{"compound": "zincite (zinc oxide)", "system": "S_O–Vac_Zn pair, in its lowest form at each charge", "method": "DD-r2SCAN", "remark": "not checked against measurements", "lowest principal elastic dipole moment at charge 0 (positive sign: defect expands the lattice) [eV]": -3.0, "intermediate eigenvalue of the elastic dipole tensor in charge state 0 (positive for lattice expansion) [eV]": 6.0, "largest principal value of the elastic dipole tensor in charge state 0 (positive for lattice expansion) [eV]": 8.2}
{"compound": "otherwise clean A-face GaAs(111) in the 2×2 reconstruction", "system": "reaction H2(g) + CH3* → H* + CH4(g) (exchange with a surface group; the molecule's H atom bonds to the surface group's C atom, and the rest of the molecule stays on the surface) at a surface Ga atom, a neighbouring As bears H, 1.66 nm² cell", "method": "rev-vdW-DF2//r2SCAN+rVV10", "remark": "not checked against measurements", "activation barrier relative to the adsorbed state [eV]": 1.45, "ΔETS with reactants at infinite separation as reference [eV]": 1.40, "barrier for the back reaction of the adsorbed products [eV]": 1.82, "maximum uphill energy along the full pathway through desorption, from any state to any later one [eV]": 1.45}
{"compound": "tetragonal rutile tin dioxide", "system": "F_O–Ga_Sn pair, charge +1, spin 1/2, about Cs symmetry, nucleus: Sn with 6 O at 2.02 to 2.21 Å, 2.21 Å from the atom with the most spin", "method": "DD-PBE0 on HSE06 geometries", "remark": "the isotropic part lacks core polarization", "isotropic ¹¹⁹Sn hyperfine coupling constant A_iso [MHz]": 109, "axial component b of the tin-119 hyperfine tensor (A∥ = A_iso + 2b) [MHz]": 6.04}
{"compound": "gaseous Mo(NMe2)", "system": "name: (dimethylamido)molybdenum", "method": "binary-encounter-Bethe (BEB) theory on G0W0 levels//ωB97X-D3(BJ)", "remark": "not checked against measurements", "Maxwellian electron-impact ionization rate coefficient at Te = 2 eV [m³/s]": 1.9e-15, "Maxwellian electron-impact ionization rate coefficient at Te = 3 eV [m³/s]": 9.1e-15, "Maxwellian electron-impact ionization rate coefficient at Te = 5 eV [m³/s]": 3.9e-14, "Maxwellian electron-impact ionization rate coefficient at Te = 10 eV [m³/s]": 1.5e-13}
{"compound": "Pca2₁ Hf₀.₅Zr₀.₅O₂", "system": "clamped to the polar phase's (011) plane at +3% biaxial strain, in its own lowest orientation, one quasi-random Hf16Zr16O64 cell", "method": "r2SCAN+rVV10", "average AIM (Bader) charge of Hf [e]": 2.73, "average AIM (Bader) charge of Zr [e]": 2.69, "average AIM (Bader) charge of O [e]": -1.36}
{"compound": "Te at the Cu(111)/β-Si₃N₄(0001) coincidence interface", "system": "most stable site, one solute atom per 0.50 nm², matched at 9:1 surface cells, rotated by 0°, Si3N4 strained by -0.3% and -0.3%", "method": "r2SCAN", "remark": "an idealized interface, with no sites tried inside the Si3N4", "shortest Te-Cu distance from the solute [angstrom]": 2.55, "shortest Te-N distance from the solute [angstrom]": 3.38, "Bader charge of the Te solute [e]": -0.15, "V_Vor(Te solute) [Å3]": 15.0}
{"compound": "Si(100)(2×1) with two H atoms per dimer (one on each Si)", "system": "etch step (*Si)2(*SiH)Si• + PF5(g) → (*Si)2(*SiH)SiF + PF4(g) (the dangling bond taking F from PF5), 1.18 nm² cell", "method": "HSE06-D3(BJ)//r2SCAN+rVV10", "remark": "not checked against measurements", "initial-state adsorption energy Ead (negative for binding) [eV]": -0.25}
{"compound": "ordered Ga₀.₇₅Al₀.₂₅P", "space_group": "P4̄3m", "system": "Ruᵢ center, an ordered alloy", "method": "HSE06", "remark": "a lower state may be missing; this method missed its lab check on levels", "ZPL energy for electron capture by the +1 charge state [eV]": 1.21, "lattice reorganization energy λ (e⁻ capture, initial q = +1) [eV]": 0.20, "average phonon energy ⟨ħω⟩ for electron trapping at a defect of charge +1 [meV]": 31, "lower-bound Huang-Rhys factor for capture of an electron by the defect with charge +1": 6.6, "classical barrier for electron capture by multiphonon emission at a center of charge +1 [eV]": 1.26, "luminescence band maximum for radiative capture of an electron by the defect with charge +1 [eV]": 1.01}
{"compound": "amorphous oxide of Ga and Zn in the atomic ratio 2:1", "system": "O atom (bonded to 3 Ga and 1 Zn; 3.59 Å from the defect) at an O vacancy (charge +2; the missing O was bonded to 3 Ga; nearest metals Ga at 2.7 Å, Ga at 2.7 Å, Ga at 3.3 Å, Zn at 3.3 Å and Ga at 3.3 Å)", "method": "r2SCAN", "remark": "such values missed their lab check; a learned potential made the glass", "¹⁷O C_Q [MHz]": 4.65, "quadrupolar asymmetry parameter ηQ": 0.89}
{"compound": "intermetallic Mg₂Pd", "space_group": "Fd3̄m", "system": "r2SCAN structure", "method": "PBEsol + Boltzmann transport with a constant relaxation time", "remark": "the same calculation in r2SCAN missed its lab check on Hall coefficients for a constant mean free path", "weak-field ordinary Hall coefficient at 295 K [×10⁻¹⁰ m³/C]": -2.45}
{"compound": "ZrSi₂ (zirconium disilicide)", "space_group": "Cmcm", "system": "fluorine trapped by the zirconium vacancy, F next to 1 Si, host Si displaced off the lattice sites, including the vacancy's formation, F taken from F2 gas, removed Zr referred to the pure element", "method": "RPBE on rescaled r2SCAN geometries", "remark": "not checked against measurements", "solution energy without ZPE correction [eV]": 1.71, "impurity solution energy after r2SCAN zero-point correction [eV]": 1.75}
{"compound": "amorphous In-Ga-Zn oxide (In:Ga:Zn = 2:1:2)", "system": "Zn atom (neighbours O at 1.90, 1.95, 2.00 and 2.02 Å; nearest metal Zn at 3.06 Å; 2.7 Å from the defect) at an O vacancy (charge +2; the missing O was bonded to 1 In, 1 Ga and 1 Zn; nearest metals Zn at 2.7 Å, Zn at 2.7 Å, Ga at 2.8 Å, In at 3.1 Å and Ga at 3.6 Å)", "method": "r2SCAN", "remark": "such values missed their lab check; a learned potential made the glass; includes a lasting rearrangement of the glass; the sign means little, as η is near 1", "C_Q (e²qQ/h) of ⁶⁷Zn [MHz]": 22.7, "quadrupolar asymmetry parameter ηQ": 0.95}
{"compound": "adsorbed SiH₄ on Si-terminated NbSi₂(101̄2) carrying 16.3 pre-adsorbed F per nm²", "system": "1.53 nm² cell", "method": "optB88-vdW//rev-vdW-DF2", "remark": "the same calculation in rev-vdW-DF2 missed its lab check on clean surfaces; the surface itself rearranges; it may split as it lands; an adsorbed state may be short-lived; the layer has a lower arrangement that the search missed; may include a further rebuilding of the surface; it binds differently on the clean surface", "shift in adsorption energy vs. the clean surface (positive if weaker) [eV]": 0.38}
{"compound": "reaction Ti(CH3)2(NH3)Cp2* → Ti(CH3)(NH3)Cp2* + CH3* on N/Ti-terminated TiN(100)", "method": "harmonic transition-state theory on r2SCAN+rVV10//rev-vdW-DF2", "remark": "the same calculation in rev-vdW-DF2 missed its lab check on barriers", "base-10 logarithm of the forward reaction rate constant in s⁻¹ at 200 °C": 8.9, "base-10 logarithm of the forward reaction rate constant in s⁻¹ at 300 °C": 9.7, "base-10 logarithm of the forward reaction rate constant in s⁻¹ at 400 °C": 10.3, "log10 of the reverse reaction rate per site in s⁻¹ at unit coverages and 300 °C": 6.1}
{"compound": "Ti2AlC", "space_group": "P63/mmc", "system": "F trapped at a vacancy of Al, F next to 3 Ti, including the vacancy's formation, F taken from F2 gas, removed Al referred to the pure element", "method": "PBEsol on rescaled r2SCAN geometries", "remark": "not checked against measurements", "solution energy without ZPE correction [eV]": -1.65, "impurity solution energy after r2SCAN zero-point correction [eV]": -1.63}
{"compound": "(0001) face of bare rhenium", "system": "ordered monolayer of the carboxylic acid C5H10O2 (R-COOH → RCOO* + ½ H2, R = butyl), 3.81 molecules per nm², 1 per cell", "method": "r2SCAN+rVV10 on rev-vdW-DF2 geometries", "remark": "this kind of calculation missed its lab check; such changes were mostly too negative", "work function change upon coating [eV]": -1.52}